Simulation summary

| crystal | case | functional | remark | energy cost of releasing the etch product from the surface into the gas phase [eV] |
|---|---|---|---|---|
| bare amorphous Al₂O₃ surface | reaction Al(OCH3)3* + 3 H* (on O) → Al vacancy holding 3 H + Al(OCH3)3(g) at a top Al atom (originally bonded to 3 O), 1.11 nm² cell | HSE06-D3(BJ)//r²SCAN+rVV10 | not checked against measurements; one patch of a glass that a learned potential made | 4.27 |
| β-Ga₂O₃(010) slab with a fluorinated surface holding 11.6 F per nm² | reaction Ga(N2H4)* + 3 F* → Ga vacancy + GaF3(N2H4)(g) at a top Ga atom (originally bonded to 3 F and 2 O), 1.37 nm² cell | r²SCAN+rVV10 | not checked against measurements; the surface is metastable, as it has a lower form | 5.49 |
| beta-ZrF₄ (100) | reaction Zr(CH3)3* + F* → Zr vacancy + ZrF(CH3)3(g) at a top Zr atom (originally bonded to 6 F), 1.54 nm² cell | RPBE//r²SCAN+rVV10 | not checked against measurements | -0.48 |
| non-crystalline HfO₂ with 6.7 F atoms per square nanometre | reaction Hf(acac)* + 3 F* → Hf vacancy + HfF3(acac)(g) at a top Hf atom (originally bonded to 5 F and 1 O), 1.19 nm² cell | rev-vdW-DF2//r²SCAN+rVV10 | not checked against measurements; a state may be metastable; one patch of a glass that a learned potential made; the surface is metastable, as it has a lower form | 3.56 |